Simulation summary

At the DFT-r2SCAN level, ordered Ba0.5Sr0.5NbO3 (space group P4/mmm, #123) shows a DOS near EF (about ±0.2 eV) of 0.259 states/eV per atom.

At the DFT (LDA) level, Nb2PtS2Se4 (space group P3m1, #156) (remark: doubtful: it includes the strain energy of another functional's geometry) shows a ΔEf of -0.79 eV per atom.

According to PET-OMAD-S+D3(BJ) (machine-learned potential), Ga2B4N3P3 (space group Amm2) has a ΔEf of -0.08 eV per atom.

At the SevenNet-0 (machine-learned potential) level, Cu2NF (space group P-4m2, #115) shows a mean atomic volume of 11.9 Å³/atom.

At the HSEsol level, PbHgS2 (space group R-3m) shows a calculated VBM–CBM gap of 0.68 eV.

At the PW91 level, ZrNbCN (space group P4mm, #99) (uniaxial [001] strain of +3%, laterally clamped) shows a calculated VBM–CBM gap of 0.00 eV.

According to DFT-PBE, MgCo2O3 (space group P3m1) (remark: not the ground state) has a lowest optical-branch frequency at the BZ center (negative for an imaginary mode) of 74.21 cm^-1.

According to HSE06@PBE, ordered Sn1.5Ge0.5SiN4 (space group Pm, #6) (uniaxial strain ε = -0.75% along [010]) has a calculated VBM–CBM gap of 2.27 eV.

At the EAM (force field) level, Ta2WMo2 (space group I4mm) (+0.75% biaxial strain in the (001) plane) shows a mean atomic volume of 16.7 Å³/atom.

At the DFT-PBE level, Cu2BiCl (space group R3m, #160) shows a volumetric mass density of 6.834 g/cm3, an average nearest-neighbour interatomic distance of 2.397 Å, a length of lattice vector a of 3.688 Å, a unit-cell parameter c of 22.99 Å and an average distance from the Cu site to its 4 nearest neighbors of 2.525 Å.

According to GW (G0W0 from PBE), PbSnMoO6 (space group P312, #149) has a calculated VBM–CBM gap of 1.98 eV.

According to DFT-r2SCAN, ordered In0.75Al0.25N (space group Pm, #6) ((001) in-plane biaxial strain of +3%) has a mean atomic volume of 14.7 Å³/atom.

According to PET-MAD-S 1.6 (machine-learned potential), ordered Sr0.5Ca0.5Cd2Bi2 (space group P2/m, #10) ((001) in-plane biaxial strain of +3%) has a strain energy of 11.45 meV per atom and a mean in-plane stress (negative in compression) of 1.838 GPa.

At the DFT-PBE level, YAl2InN4 (space group Pmm2, #25) shows a volumetric mass density of 5.782 g/cm3, an average nearest-neighbour interatomic distance of 2.121 Å, a length of lattice vector a of 3.097 Å, a lattice constant b of 4.609 Å, a unit-cell parameter c of 6.312 Å and an average distance from the Al site to its 6 nearest neighbors of 2.150 Å.

According to r2SCAN+D3(BJ), ordered Cd0.5Hg0.25Zn0.25Se (space group Cm, #8) (+2% equibiaxial strain in (001), other strain components zero) has a calculated smallest direct gap of 0.454 eV.

According to PET-OMat-S (machine-learned potential), Ag5AuSn2 (space group Pm) has a mean atomic volume of 19.5 Å³/atom.